Calculations on In₄Al₂P₅As (P3m1, trigonal) ((0001) plane strained biaxially by +0.8%) with r2SCAN meta-GGA yield a calculated minimum direct energy gap of 1.226 eV. Calculations on Ba₂AlO₃Br (P4/nmm, tetragonal) with DFT (PBEsol) yield an elastic tensor component C13 of 19.86 GPa, an elastic tensor component C33 of 26.07 GPa, an elastic tensor component C44 of 20.08 GPa, a Poisson's ratio νH in the Hill approximation of 0.208, a polycrystalline longitudinal sound velocity of 3.686 km s⁻¹ and an aggregate shear-wave velocity VS of 2.238 km s⁻¹. With DFT (PBEsol), we obtain for RbBrCl₂ (R3̄m, rhombohedral) (+2% (0001) biaxial strain, out-of-plane dimension fixed) an energy difference ΔE with respect to the unstrained lattice of 0.938 meV per atom and an average of the two in-plane principal stresses (tension taken as positive) of 0.576 GPa. Calculations on copper(II) hexafluorozirconate (I4/m, tetragonal) with DFT (PBEsol) yield a highest spin moment of any atom of 0.782 μB. With PET-MAD-S 1.6 (machine-learned potential), we obtain for CaRh₃Ge₂ (P6/mmm, hexagonal) (-2% strain applied along the [0001] axis) an average volume per atom of 17.0 Å³/atom. Calculations on Li₃MgPt₄Zn₄ (Cm, monoclinic) with r2SCAN meta-GGA yield a ΔEf of -0.60 eV per atom. Calculations on Ca₂NiO₃Br (P4/nmm, tetragonal) with r2SCAN meta-GGA (remark: doubtful: it includes the strain energy of another functional's geometry) yield a ΔEf of -2.29 eV per atom. With TM, we obtain for BeMgO₂ (I4̄2d, tetragonal) a direction-averaged hole mass mh (harmonic mean) of 1.027 m_0. With HSE06 hybrid DFT, we obtain for Cu3Au-type ScIr₃ (under 2 GPa) a bulk elastic modulus of 280 GPa. With r2SCAN meta-GGA, we obtain for Ti₂WMoSe₈ (Cm, monoclinic) (remark: doubtful: it includes the strain energy of another functional's geometry) a ΔEf of -0.85 eV per atom. Calculations on MgIrZn₂O₆ (R3, rhombohedral) (under 15 GPa) with MACE-MPA-0 (machine-learned potential) yield an average volume per atom of 10.0 Å³/atom. With DFT (PBEsol), we obtain for ThCr2Si2-type SmCo₂P₂ (+0.8% strain applied along the [001] axis) a lattice constant a of 3.795 angstrom, a unit-cell parameter c of 9.700 angstrom, a volumetric mass density of 7.848 g/cm^3, an average nearest-neighbor distance ⟨dNN⟩ of 2.367 angstrom, a distance from samarium to the closest atom in its first coordination shell of 2.974 angstrom and a distance from samarium to the furthest atom in its first coordination sphere of 3.079 angstrom. Calculations on CaRuPb₂O₆ (R3̄, rhombohedral) (+4.5% strain applied along the [11̄00] axis) with mBEEF yield a density of states N(E) averaged over approximately EF ± 0.2 eV of 0.214 states/eV per atom, a spin polarization around the Fermi energy of 96.80 % and a highest spin moment of any atom of 1.537 μB. With PET-OMat-S (machine-learned potential), we obtain for Sn₂PbCdTe₄ (Cmmm, orthorhombic) a G_VRH of 18.06 GPa, a VRH Young's modulus of 47.44 GPa, a Poisson's ratio νH in the Hill approximation of 0.314, a polycrystalline longitudinal sound velocity of 3.121 km s⁻¹, an aggregate shear-wave velocity VS of 1.626 km s⁻¹ and a θD from elastic constants of 169.8 K. Calculations on NpSn₃ (P4/mmm, tetragonal) ((100) plane strained biaxially by +1.5%) with DFT-LDA yield a net magnetization of 0.00 μB per atom. With r²SCAN+rVV10, we obtain for Ni₄AgPdSn₈ (C2/m, monoclinic) ((001) plane strained biaxially by -1%) an average volume per atom of 18.9 Å³/atom.